First-principles data

Crystal, Space group, System, Theory, Remark, Result
amorphous 3:1:1 indium-gallium-zinc oxide, -, "Ga atom (bonded to 6 O; to 4 O without the defect; 2.32 Å from the defect) at interstitial H (charge -1; as a hydroxyl; nearest metals Ga at 2.3 Å, In at 2.5 Å, In at 2.5 Å, In at 2.8 Å and Ga at 2.9 Å)", DFT (r2SCAN), "such values missed their lab check; a learned potential made the glass; it may ionize in a larger cell; metals trap two of the electrons, and in HSE06 such forms are almost never as stable as charge +1; includes a lasting rearrangement of the glass", ⁷¹Ga quadrupolar coupling constant C_Q -11.6 MHz; electric-field-gradient (EFG) asymmetry η 0.28
adsorbate-free Co (0001) facet, -, "Mo atom (in F5Mo; bonded to 5 F, and to Co of the surface) of reacted MoF6 (split into F5Mo (on Co) and F (on Co)), θ = 1.19 nm⁻²", r²SCAN ΔSCF on r²SCAN+rVV10 geometries, not checked against measurements; other products may be lower; about the mean of a spin-split line; less sure for a transition metal in a compound, "shift in Mo 3d5/2 core ionisation energy (binding energy plus adsorbate-free surface work function) relative to molybdenum attached to 6 F in MoF₆ gas -8.95 eV; initial-state component of the Mo 3d5/2 XPS chemical shift with respect to Mo coordinated by 6 F in gaseous MoF₆, after addition of the adsorbate-free substrate's work function -4.10 eV; core-hole screening part of ΔE_B(Mo 3d5/2) relative to Mo coordinated by 6 F in MoF₆(g), with the adsorbate-free work function Φ added -4.85 eV"
single Sr atom on freestanding pristine monolayer 1H-MoS₂, -, -, r²SCAN+rVV10, this method missed its lab check, depth of the deepest binding site below the free-atom energy (positive if bound) 1.73 eV; saddle-point energy for permeation relative to the free atom 6.13 eV; relative energy of the deepest site (zero: Sr atom in its bulk) 0.25 eV; energy relative to bulk Sr at the transition state for passing through 8.10 eV
single F-for-O substitution in amorphous-phase InGaZnO₄, -, "oxygen position formerly bound to gallium (1.89 Å), zinc (2.02 Å) and indium (2.18 Å)", DD-PBE0, a learned potential made the glass; not checked against measurements; one site in one model, "energy change on filling the oxygen vacancy from ½F₂ (charge 0 before and +1 after, Fermi level at the conduction band edge, negative if favourable) -4.81 eV; energy change on filling the oxygen vacancy from ½F₂ (charge +2 before and +1 after, Fermi level at the conduction band edge, negative if favourable) -5.38 eV"
amorphous 1:1:2 indium-gallium-zinc oxide, -, "H atom (neighbours Zn at 1.67 Å (which has 3 O), Zn at 1.68 Å (4 O); nearest O at 2.91 and 2.95 Å) at an O vacancy holding one H (charge 0; as H on metal; the missing O was bonded to 1 In and 2 Zn; nearest metals Zn at 1.8 Å, Zn at 2.2 Å, Zn at 2.8 Å, In at 3.0 Å and Zn at 3.3 Å)", DFT (r2SCAN), not checked against measurements; a learned potential made the glass; it may ionize in a larger cell; this form is never the stable one in HSE06, one-third of the trace of the ¹H hyperfine tensor 31.4 MHz; smallest-magnitude eigenvalue of the ¹H hyperfine matrix 29.3 MHz; ¹H hyperfine interaction along the principal axis of second-strongest coupling 29.6 MHz; ¹H A-tensor principal value (largest by absolute value) 35.2 MHz
clean NiAl(110) slab, -, "reacted Ni(CO)4 (split into C3NiO3 (on Al and Ni) and CO (on Ni)), θ = 1.08 nm⁻²", r²SCAN on r²SCAN+rVV10 geometries, other products may be lower, post-adsorption work function φ 5.28 eV
beta-Si₃N₄, -, "Si-site P, overall spin moment 0 μB when the defect charge is -1, 1 μB when it is -2", hybrid DFT (HSE06), it has rearranged away from the named sites; one charge is never the lowest (negative U); such values missed their lab check, "Franck–Condon relaxation energy in charge state -1 after a vertical transition from charge state -2 2.10 eV; Huang–Rhys factor for lattice relaxation after the charge-state change -2 → -1, evaluated in charge state -1 29; effective harmonic phonon energy of the q = -1 potential energy curve in the -1/-2 configuration coordinate diagram 69 meV; effective harmonic phonon energy of the q = -2 potential energy curve in the -1/-2 configuration coordinate diagram 37 meV; FWHM at 0 K of the luminescence from hole capture by a centre of charge -2 0.66 eV"
HfP₂, Pnma, "DFT-r2SCAN optimised structure, b_0 < a_0 < c_0", DFT-PBEsol, -, Sharvin conductance per unit area through the (111) plane 0.124 ×10¹⁵ S/m²
HiPr-amd adsorbed on Co/Si-terminated CoSi2(110), -, "HiPr-amd: N,N'-diisopropylacetamidine", optB88-vdW//rev-vdW-DF2, the same calculation in rev-vdW-DF2 missed its lab check, "E_ad (negative = bound) -1.84 eV; formation energy taking CH₄(g), NH₃(g) and H₂(g) as reference states 4.79 eV"
Ga-Zn-O in the amorphous phase (Ga:Zn at. ratio 5:1), -, "Zn atom (neighbours O at 1.92, 1.94 and 1.97 Å; nearest metal Ga at 3.10 Å; 4.38 Å from the defect) at an O vacancy (charge +1; the missing O was bonded to 3 Ga and 1 Zn; nearest metals Ga at 1.6 Å, Zn at 2.2 Å, Ga at 2.5 Å, Ga at 2.5 Å and Ga at 3.2 Å)", DFT (r2SCAN), a learned potential made the glass; this form is never the stable one in HSE06, l = 0 component of the spin population in the atom's PAW augmentation sphere 0.008 electrons; on-site p spin magnetisation within the PAW radius 0.005 electrons; n_d↑ − n_d↓ in the atom's PAW sphere 0.001 electrons
isolated Ru adatom on Ru(0001) with 0.25 ML of Cu substituted into the surface layer, -, -, transition-state theory on r²SCAN+rVV10, not checked against measurements; the slab's magnetism may be an artefact; the added element's arrangement is assumed, hopping rate per path in the easiest direction at 25 °C 3.9e-06 s⁻¹; hopping rate per path in the easiest direction at 100 °C 0.017 s⁻¹; hopping rate per path in the easiest direction at 250 °C 240 s⁻¹; hopping rate per path in the easiest direction at 400 °C 49000 s⁻¹
Heusler LuCu2In, Fm-3m, r2SCAN structure, r²SCAN + Boltzmann transport with a constant relaxation time, this method missed its lab check on Hall coefficients for a constant mean free path; the mean Hall coefficient's sign depends on the scattering that is assumed, "ordinary R_H at 295 K (low-field limit, negative if electron-like) -0.152 ×10⁻¹⁰ m³/C"
wurtzite GaN containing 16.7 at.% lanthanum relative to total cations, -, "fully relaxed Ga₄₀La₈N₄₈ supercell, one special quasi-random structure", r²SCAN+rVV10, not checked against measurements, longitudinal acoustic velocity along c (open circuit) 6.87 km/s
gas-phase reaction Y(OH)⁺ → Y + OH⁺, -, -, ωB97M-V//ωB97X-D3(BJ), not checked against measurements; an atom's spin-orbit lowering may be too small, 0 K dissociation energy 12.37 eV
diamond cubic Si, Fd-3m, "Cr on Si's site, charge -1, spin 3/2, about C3v symmetry, nucleus: Si with 4 Si at 2.33 to 2.36 Å, 4.01 Å from the atom with the most spin, mean of 3 alike", r²SCAN on HSE06 geometries, the isotropic part lacks core polarization, ²⁹Si a_iso -15.0 MHz; axial component b of the ²⁹Si hyperfine tensor (A∥ = a + 2b) -1.09 MHz
gaseous SnCl4(NCMe)⁺, -, "doublet, cation of: (acetonitrile)tetrachlorotin", ωB97X-D3(BJ), -, max. Hirshfeld spin on any one Cl atom 0.64; Hirshfeld spin population on the acetonitrile ligand 0.00
gas-phase dissociation nBu⁺ (rearranged) → CH3CH2CH2CH⁺ (rearranged) + H, -, parent molecule: butyl radical, ωB97M-V//ωB97X-D3(BJ), not checked against measurements, 0 K dissociation energy 3.74 eV
rutile GeO₂, -, "pair made of Ge-site As and a H interstitial defect, most stable configuration of each charge state", DD-r²SCAN, the pair may not be bound; not checked against measurements, "relaxation volume ΔV_rel of the +2 charge state, Fermi energy at the valence band edge 2.8 Å³; relaxation volume of the defect with charge +2, electron chemical potential at the CBM 19.5 Å³; rate of change of the formation energy with equibiaxial tensile strain in (001), charge +2, Fermi level at the top of the valence band -91 meV/%; dE_f/dε for uniaxial stress ∥ [100] (ε > 0 in tension, q = +2, E_F = E_VBM, min. over orientations) -64 meV/%; upper limit over orientations of the formation energy vs. tensile strain slope, uniaxial stress along [100], charge +2, Fermi energy at the valence band edge 16 meV/%"
sinoite (Si₂N₂O), -, "pair made of O-site F and a N vacancy, charge -1, spin 1/2, about C1 symmetry, nucleus: O with 2 Si at 1.63 to 1.64 Å, 4.39 Å from the atom with the most spin", hybrid DFT (HSE06), -, spin-up minus spin-down p occupation in the atom's PAW sphere 0.004 electrons
Ta(110) with adsorbed HF and no other surface species or termination layer, -, associative (non-dissociative) adsorption at 0.81 nm⁻², r²SCAN+rVV10, "at best metastable, as a reacted form is lower in r2SCAN+rVV10", net atoms-in-molecules (Bader) charge on the adsorbate -0.18 e; work function change upon adsorption -0.05 eV
gas-phase dissociative electron attachment e⁻ + NiPr → iPr⁻ + N, -, parent molecule: isopropylnitrene, r²SCAN-D4//ωB97X-D3(BJ), not checked against measurements, thermodynamic threshold energy at 0 K 3.43 eV
elementary step Mo(NH)(CO)₂* → Mo(CO)₂* + NH* on the Mo/N termination of β-Mo₂N(001), -, -, harmonic transition-state theory on optB88-vdW//rev-vdW-DF2, the same calculation in rev-vdW-DF2 missed its lab check on barriers, log10 k_f(200 °C) in s⁻¹ 5.9; log10 k_f(300 °C) in s⁻¹ 7.2; log10 k_f(400 °C) in s⁻¹ 8.1
"ZrO₂ in the monoclinic P21/c structure, cation sublattice 6.25% occupied by Mo and 3.12% vacant to compensate the dopant charge", -, "fully relaxed Zr₂₉Mo₂O₆₄ supercell, one special quasi-random structure", HSE06 on r²SCAN+rVV10 geometries, not checked against measurements, energy relative to the polar orthorhombic Pca2_1 phase -58.6 meV per formula unit
As in place of N at the 180° domain wall on (21-30) in wurtzite AlN, -, "an IDB* with a kink every 2½ cells, whose step moves those kinks, charge 0, one defect per 82 Å² of wall", r²SCAN+rVV10, not checked against measurements; a deeper place may be missing, "E_bind (defect–wall, positive when attractive) 0.069 eV"